First-principles data

Within r2SCAN+rVV10, PaBr4F [#87] is found to have an energy above hull of 15 meV/atom, a cohesive energy of 4.32 eV/atom, a density of 4.86 g/cm³ and a formation energy with spin-orbit coupling of -2.059 eV/atom.
rubidium potassium molybdenum oxide (Rb3KMo2O8) [#164] was studied in HSE06 hybrid DFT, where its calculated least direct gap equals 6.14 eV and its calculated band gap with spin-orbit coupling equals 6.14 eV.